DFT results

crystal, system, functional, remark, highest temperature of the ALD window (scanned from 50 to 400 °C) [°C]
"thermal ALD of Rh on Rh(111) from Rh(CH2CHCHCH2)Cp, then O2", "doses: 10 Pa for 2 s then 100 Pa for 10 s, with 5 s purges", a mean-field microkinetic model on RPBE//rev-vdW-DF2 (worse than guessing on published processes), "this model missed its lab check; the precursor already loosens a ligand as it lands; the model has no sink for the precursor's carbon, so any that stays limits growth; no sign that the precursor is stable; near this end, the outcome rests on a by-product's vapour pressure, which is very unsure", 375
thermal atomic layer deposition of Ru on Ru(10-15) using CpRu(CO)2Et and O3, "doses: 10 Pa for 2 s then 100 Pa for 10 s, with 5 s purges", a mean-field microkinetic model on rev-vdW-DF2 (worse than guessing on published processes), "this model missed its lab check; every site acts as a step edge in the model; the precursor already loosens a ligand as it lands; the model has no sink for the precursor's carbon, so any that stays limits growth; no sign that the precursor is stable; saturation is unsure, as dense layers rebuild the surface; the precursor may go on decomposing, so the real window may end far lower; the film may be impure", 400